| crystal | space group | case | method | result |
|---|---|---|---|---|
| SrSc<sub>2</sub>O<sub>4</sub> (strontium scandate) | No. 62 | (101) surface plane | r2SCAN meta-GGA | surface energy 1.5 J/m² |
| Sc<sub>2</sub>Sb | No. 129 | - | r²SCAN+rVV10 | ΔH<sub>f</sub> -0.9 eV per atom |
| MoScO<sub>2</sub> | No. 15 | - | r²SCAN+U+rVV10 | ΔH<sub>f</sub> -2.6 eV per atom |
| triclinic nickel metavanadate | - | element: O, u: V 3 | r²SCAN+U with 3 eV on V | E<sub>f</sub>(V_O) at the surface 0.90 eV |
| Cu<sub>3</sub>Si (tricopper silicide) | No. 194 | - | r2SCAN meta-GGA | ΔE<sub>ads</sub>(CO) at the r²SCAN level -0.64 eV |
| monoclinic aluminum niobate | No. 12 | - | r²SCAN+rVV10 | calculated density 4.36 g/cc; decomposition energy (negative if stable) 6 meV atom⁻¹; cohesive energy of the solid 6.76 eV per atom |
| Ba2Cu2Cd2S5 | C2/m | (10-1) surface | r2SCAN meta-GGA | surface energy 0.4 J/m² |
| ThOTe (thorium oxytelluride) | No. 129 | - | r2SCAN meta-GGA | ΔH<sub>f</sub> -2.9 eV per atom |
| Hg<sub>2</sub>SeS | No. 156 | - | r²SCAN+rVV10 | modulus of rigidity (G) 12 GPa; Young's modulus (Y) 34 GPa |
| beta-SnS | Cmcm | interstitial Ni | r²SCAN+rVV10, against HSE06's band edges | donor ionisation energy (E<sub>C</sub> − E<sub>D</sub>) 0.39 eV; depth ΔE of the deepest defect level from the closer of E<sub>c</sub> and E<sub>v</sub> 0.18 eV |
| ScGe3 | Cmcm | - | DFT-LDA | calculated density 6.26 g/cc; decomposition energy (negative if stable) 13 meV atom⁻¹; total density of states (TDOS) at E<sub>F</sub> 0.33 per eV per atom |
| V<sub>24</sub>Al<sub>7</sub>BO<sub>72</sub> | No. 2 | - | r2SCAN meta-GGA | ΔH<sub>f</sub> -2.6 eV per atom |
| Ca12Be17O29 | F-43m | - | HSE06 hybrid DFT | computed energy gap 5.0 eV |
| TiScB<sub>4</sub> | No. 191 | - | r2SCAN meta-GGA | net magnetization 0.0 μB per atom |
| Zr<sub>3</sub>S | No. 86 | - | r²SCAN+rVV10 | volume per atom 19 Å3/atom |
| ZnAl<sub>2</sub>Se<sub>4</sub> (zinc aluminum selenide) | No. 82 | - | the study of doping limits (r²SCAN, against HSE06's band edges) | n-type doping limit below the CBM 0.409 eV; p-type pinning level E<sub>pin</sub> − E<sub>VBM</sub> 0.88 eV |
| Sc<sub>2</sub>Te<sub>3</sub> (scandium(III) telluride) | No. 70 | - | r²SCAN+rVV10 | bulk modulus B 42 GPa |
| CuHfGe | No. 62 | (210) surface plane | the study of adsorption in HSE06+D4 (starting from r²SCAN's structures) | adsorption energy of oxygen from HSE06 with the D4 dispersion correction -1.146 eV |
| Ga<sub>2</sub>Si<sub>2</sub>O<sub>7</sub> | No. 12 | - | HSE06 hybrid DFT | computed energy gap 5.7 eV |
| In<sub>2</sub>B<sub>2</sub>O<sub>5</sub> | No. 1 | without spin polarization | r2SCAN meta-GGA | volume per atom 12 Å3/atom |
| Zn<sub>3</sub>Y<sub>4</sub>Li | No. 139 | (114) surface plane | r2SCAN meta-GGA | surface energy 1.1 J/m² |
| In8Te12S3 | C2/c | - | the study of doping limits (r²SCAN+rVV10, against HSE06's band edges) | n-type doping limit below the CBM 0.43 eV |
| Cd8Zn23FeTe32 | P-42m | - | r²SCAN+rVV10 | ΔH<sub>f</sub> -0.5 eV per atom |
| Sc<sub>15</sub>Ta<sub>16</sub>O<sub>64</sub>As | No. 5 | - | r2SCAN meta-GGA | volume per atom 12 Å3/atom |